First-principles data

When ZnFeSi2O6 (space group C2/c) is calculated with r²SCAN+U, the computed direct band gap is 2.60 eV.

We ran r²SCAN on cubic RbCdF3 (space group Pm-3m) and found that its computed direct band gap is 5.62 eV.